## GdCr<sub>2</sub>Si<sub>2</sub> in I4/mmm
PET-OMat-S (machine-learned potential) results
remark: without LO-TO splitting
highest Γ-point phonon frequency: 393 1/cm

## Al<sub>3</sub>BP<sub>3</sub>As in Pmm2
DFT-PBEsol results
remark: without LO-TO splitting
highest Γ-point phonon frequency: 621 1/cm